Task: estimate the ωB97X-D3(BJ) result for gaseous MoO(OSiH2OSiH2F)F3.
Answer: dipole moment 3.47 D

Task: estimate the scalar-relativistic Hartree-Fock result for a free pair of neutral manganese and hafnium atoms (energies in the center-of-mass system, collision at zero impact parameter, lowest state found) (remark: not checked against measurements).
Answer: distance of closest approach (at 300 eV) 0.837 Å, distance of closest approach (at 1000 eV) 0.629 Å and distance of closest approach (at 3000 eV) 0.4542 Å

Task: estimate the r2SCAN-D4//ωB97X-D3(BJ) result for the dissociative attachment process e + GaH(PH3) → H⁻ + Ga(PH3) in the gas phase (remark: not checked against measurements).
Answer: thermochemical threshold energy at 0 K 2.00 eV

Q: What does CCSD(T)//ωB97X-D3(BJ) give for gaseous HfOI (name: iodooxohafnium) (remark: not checked against measurements; probably a little low, as the bonds to iodine come out too short)?
A: The vertical electron affinity is 2.04 eV and the anion vertical detachment energy is 2.21 eV.

Q: What does PBE0-D3(BJ)//ωB97X-D3(BJ) give for the gas-phase dissociative ionization e⁻ + Ta(SiH3)F4 → Ta(SiH3)F3 + F⁺ + 2 e⁻ (remark: not checked against measurements)?
A: The thermochemical threshold energy at 0 K is 23.29 eV.

Q: What does r2SCAN + T-matrix and Boltzmann transport give for a nickel dopant on a gallium site in β-gallium(III) oxide (C2/m) (octahedral Ga site, charge -1, 2 unpaired electrons, no free-carrier scattering, 1e20 defects/cm³, averaged over directions) (remark: this method missed its lab check on dopants that give free carriers; leaves out scattering by the defect's spin or reorientation)?
A: The lattice thermal conductivity at 300 K (with only the defect's mass change) is 18.7 W/(m K).

Task: estimate the LAK + Boltzmann transport with a constant relaxation time result for TiRuSi (Ima2) (r2SCAN cell and atomic positions, with b > a > c) (remark: the same calculation in r2SCAN missed its lab check on Hall coefficients for a constant mean free path; a component's sign depends on the scattering that is assumed; so anisotropic that a polycrystal's value can lie far from the mean).
Answer: ordinary weak-field Hall coefficient at 295 K (negative if electron-like) (field along a) -4.88 ×10⁻¹⁰ m³/C, ordinary weak-field Hall coefficient at 295 K (negative if electron-like) (field along b) 8.58 ×10⁻¹⁰ m³/C, ordinary weak-field Hall coefficient at 295 K (negative if electron-like) (field along c) -4.92 ×10⁻¹⁰ m³/C and ordinary weak-field Hall coefficient at 295 K (negative if electron-like) (averaged over directions) -0.406 ×10⁻¹⁰ m³/C

Task: estimate the PBE0-D3(BJ)/SMD//B3LYP-D4 with no outer waters result for [Ru(NH3)5(H2O)]²⁺ + NH3 ⇌ [Ru(NH3)6]²⁺ + H2O in water (remark: the same calculation in ωB97M-V/SMD missed its lab check; the method's mean absolute error on like measurements is 8.8 log units).
Answer: log10 of the binding constant at 25 °C 7.3

Task: estimate the HSE06 result for Sc on Si's site in Si2ON2 (Cmc21) (remark: a lower state may be missing; not checked against measurements).
Answer: emission width at 300 K (electron capture at charge 0) 0.78 eV

Task: estimate the r2SCAN+rVV10 on rescaled rev-vdW-DF2 geometries result for Pd in place of one Sc atom 4.9 Å below the Al/Sc-terminated Al3Sc(111) surface (remark: the same calculation in rev-vdW-DF2 missed its lab check on pure metals).
Answer: substitution energy (Pd taken from solid Pd, Sc returned to solid Sc) 1.43 eV

Q: What does r2SCAN + Boltzmann transport give for single S atom adsorbed on the fcc Rh(100) surface in each periodic cell (116 Å² surface supercell) (remark: this method missed its lab check)?
A: The diffuseness 1 - p of electron scattering (share of drift momentum lost, 0 if specular) is 0.582, the added resistivity times thickness per surface of a thick film is 3.88 μΩ cm nm, the diffuse-scattering cross-section per defect is 20.0 Å² and the rise in resistivity times thickness over the clean surface's, scaled to one defect per nm² is 1.33 μΩ cm nm.

Q: What does scalar-relativistic r2SCAN give for an isolated pair of neutral Si and Ti atoms (lowest electronic state found)?
A: The highest occupied orbital energy (1.6 Å apart) is -4.03 eV, the highest occupied orbital energy (1.8 Å apart) is -4.17 eV and the highest occupied orbital energy (2 Å apart) is -4.13 eV.

Q: What does r2SCAN+rVV10 give for the reaction SiH3CH3(g) → SiH2CH3* + H* (dissociative adsorption) at two neighbouring rebonded atoms at a step's foot (bare Ge and bare Ge) on otherwise H-covered Si(001)-2×1 with rebonded SB steps (4.73 nm² cell)?
A: The Si-Ge distance at the transition state (a bond that the reaction forms) is 3.01 Å, the H-Ge distance at the transition state (a bond that the reaction forms) is 1.87 Å, the Si-H distance at the transition state (a bond that the reaction breaks) is 1.64 Å and the lower bound on the transition state's imaginary frequency is 98 cm-1.

Task: estimate the RPBE//rev-vdW-DF2 result for cyclo-CH2CH2CH2CHCH adsorbed on the Si/Ti-terminated Ti5Si3(0001) surface (remark: the same calculation in rev-vdW-DF2 missed its lab check on binding energies; its magnetic state may differ from rev-vdW-DF2's; the program warned about an electronic state).
Answer: harmonic free energy of adsorption at 10 Pa (200 °C) 0.63 eV, harmonic free energy of adsorption at 10 Pa (300 °C) 0.91 eV and harmonic free energy of adsorption at 10 Pa (400 °C) 1.19 eV

Q: What does HISS give for a substitutional platinum impurity in germanium (N↑ − N↓ equivalent to 1 μB at q = -1 and 0 μB at q = -2) (remark: the spin is unsure)?
A: The mass-weighted displacement ΔQ between the charge states (-1/-2) is 3.51 amu^½ Å and the largest displacement of an atom between the charge states (-1/-2) is 0.15 Å.

Q: What does r²SCAN give for a Ga atom (bonded to 5 O; 3.59 Å from the defect) at interstitial H (charge +1; as a hydroxyl; nearest metals In at 2.3 Å, In at 2.6 Å, Zn at 2.6 Å, In at 2.6 Å and In at 2.8 Å) in amorphous 4:1:1 indium-gallium-zinc oxide (remark: not checked against measurements; a learned potential made the glass; without the cell's charged background, about 0.2 eV higher per unit of positive charge; with the core hole its sign may differ)?
A: The initial-state Ga 1s binding-energy shift (relative to its element's mean in the defect-free film) is -0.19 eV and the initial-state Ga 1s binding-energy shift (relative to the same atom without the defect) is 0.03 eV.

Task: estimate the transition-state theory on ωB97M-V//r2SCAN+rVV10 result for the reaction [C4H9O3P]H* + HfCl4 → [C4H9O3P]HfCl3* + HCl at a full inhibitor layer of butylphosphonic acid (bound by BuPO3H2 + OH* → PC4H10O3* + H2O; 4.7 per nm²) on a-Ta2O5 (4.7 OH/nm²) (1.27 nm² supercell, gas pressure 10 Pa) (remark: not checked against measurements; one patch of a glass that a learned potential made; the slab has a lower form; with estimated vibrations).
Answer: log10 of the net rate per site in s⁻¹, ignoring competing reactions (150 °C) -2.5, log10 of the net rate per site in s⁻¹, ignoring competing reactions (250 °C) -2.3 and log10 of the net rate per site in s⁻¹, ignoring competing reactions (350 °C) -2.1

Task: estimate the scalar-relativistic ωB97M-V result for an isolated pair of neutral Ge and Kr atoms (lowest electronic state found, head-on collision, by centre-of-mass energy) (remark: not checked against measurements).
Answer: distance of closest approach (at 1 eV) 2.273 Å, distance of closest approach (at 3 eV) 2.002 Å, distance of closest approach (at 10 eV) 1.685 Å, distance of closest approach (at 30 eV) 1.395 Å, distance of closest approach (at 100 eV) 1.083 Å and distance of closest approach (at 300 eV) 0.827 Å

Task: estimate the r2SCAN on r2SCAN+rVV10 geometries result for a surface O atom (bonded to H and Si, and to Ta of the adsorbate; donating an H bond to O; 0.1 Å below the adsorbate-free surface's top heavy atom) beside intact adsorbed TaF5 on a-SiO2 (4.1 OH/nm²) (surface coverage 0.69 nm⁻²) (remark: one small patch, and a learned potential made the glass; the surface is metastable, as it has a lower form).
Answer: Bader charge of O (ground state) -1.49 e and Bader charge of O (with the core hole, counting its charge) -0.87 e

Q: What does scalar-relativistic LDA give for a free pair of neutral neon and rhenium atoms (lowest unrestricted SCF solution located) (remark: unlike r2SCAN's)?
A: The net number of unpaired spins (0.6 Å apart) is 1 and the net number of unpaired spins (1.2 Å apart) is 1.

Q: What does harmonic transition-state theory on RPBE//rev-vdW-DF2 give for Ru(CH2CHCH2)2(a) → Ru(CH2CHCH2)(CH2CHCH)(a) + H(a) on the Ru(0001) facet (remark: the barrier may be far too high, as the path may not begin at the reactant's lowest pose)?
A: The log10 of the forward rate constant in s⁻¹ (200 °C) is 12.1, the log10 of the forward rate constant in s⁻¹ (300 °C) is 12.3, the log10 of the forward rate constant in s⁻¹ (400 °C) is 12.5 and the log10 of the backward rate constant in s⁻¹ (300 °C, per site at unit coverages) is 6.8.

Task: estimate the optB88-vdW//rev-vdW-DF2 result for the reaction TiCpCl3(g) + 12 Al(CH3)2Cl(g) → Al3Ti(s) + 6 Al(CH3)Cl2(g) + 3 AlCl(g) + 5/2 C2H2(g) + 18 CH3(g) (remark: this method missed its lab check, putting depositions too far uphill).
Answer: electronic reaction energy 42.75 eV, reaction free energy with each gas at 1 bar (200 °C) 30.22 eV, reaction free energy with each gas at 1 bar (300 °C) 28.01 eV and reaction free energy with each gas at 1 bar (400 °C) 25.82 eV

Task: estimate the LAK + Landauer transport result for the Σ73 (1 1 12)[1-10] symmetric tilt grain boundary in bcc W (remark: the same calculation in r2SCAN missed its lab check).
Answer: specific resistance 0.942 fΩ m², mean electron reflection probability 42.3 % and Landauer conductance per area 0.4489 ×10¹⁵ S/m²

Task: estimate the r2SCAN ΔSCF on r2SCAN+rVV10 geometries result for an O atom (bonded to H and O, and to Si of the surface) of intact adsorbed H2O2 on p(2×2) asymmetric-dimer reconstruction of clean Si(100) (surface coverage 0.85 nm⁻²) (remark: at best metastable, as a reacted form is lower; less sure, as electrons probably drifted into a level that the hole pulls down).
Answer: core-level O 1s binding energy (from the vacuum level of the adsorbate-free surface, calibrated to one measured line) 539.58 eV